Computed values

C2H6Hg2O6S2 [C2/c], at 4.5 GPa by r2SCAN+D3(BJ) (remark: without LO-TO splitting) => highest zone-center phonon 3204 cm⁻¹
KCaTi2O6 (potassium calcium titanium oxide) [P4/mmm, no. 123] by SevenNet-0 (machine-learned potential) (remark: without LO-TO splitting) => highest zone-center phonon 732 cm⁻¹
Cs2UO4 (cesium uranate) [I4/mmm, no. 139], +1.5% biaxial strain in the (001) plane by r2SCAN+D3(BJ) (remark: without LO-TO splitting) => highest zone-center phonon 683 cm⁻¹
La4NbZrO10 (lanthanum niobium zirconium oxide) [Amm2, no. 38] by MACE-MPA-0 (machine-learned potential) (remark: without LO-TO splitting) => highest zone-center phonon 596 cm⁻¹
H8NC3Cl [P21/c], +2.4% uniaxial strain along [010] by r2SCAN (remark: without LO-TO splitting) => highest zone-center phonon 3143 cm⁻¹
LuInSe2 [R-3m] by r2SCAN (remark: without LO-TO splitting) => highest zone-center phonon 165 cm⁻¹
Ta8V intermetallic [I4/mmm, no. 139] by SevenNet-l3i5 (machine-learned potential) (remark: without LO-TO splitting) => highest zone-center phonon 177 cm⁻¹
MnFe3 intermetallic [Pmmn, no. 59] by MEAM (force field) (remark: without LO-TO splitting) => highest zone-center phonon 249 cm⁻¹